monoclinic CaPbCdO$_{2}$Cl$_{2}$ in Cm | DFT-HSE06 | calculated lowest direct bandgap 4.135 eV